Calculated properties

| Crystal | Theory | Remark | Forward activation barrier from the adsorbed reactant [eV] |
|---|---|---|---|
| the reaction CH2NH2* → CHNH2* + H* on Pt(111) | r2SCAN+rVV10//rev-vdW-DF2 | the same calculation in rev-vdW-DF2 missed its lab check | 0.73 |